Calculated properties

crystal & space group & system & theory & remark & change in the work of rigid separation from the pure host value, per scandium atom [eV] & maximum traction under rigid separation (estimated at the r2SCAN peak-traction opening) [GPa] & peak traction change Δσ$_{max}$/σ$_{max}$,0 relative to the pure crystal (estimated at the r²SCAN peak opening) [%] \\
\hline
titanium mononitride (TiN) & Fm$\bar{3}$m, no. 225 & cleavage fracture on a (100) plane decorated with Sc_Ti substitutional defects, 2.79 Sc/nm² (1 per 4 in-plane primitive cells), charge-neutral cell, cleaved between planes 2.12 Å apart, Ti and N in the outermost layer of both faces & RPBE on rescaled r²SCAN geometries & not checked against measurements & -0.38 & 25.0 & -7.1 \\